Simulation summary

Co(BF₄)F (#15) | r2SCAN+U | fractional change in magnetic moment per fractional change in volume 0.01 | bulk modulus −V(∂P/∂V) 23.7 GPa
BaCoNiGe₂ (#119) | r2SCAN | fractional change in magnetic moment per fractional change in volume 1.04 | bulk modulus −V(∂P/∂V) 57.9 GPa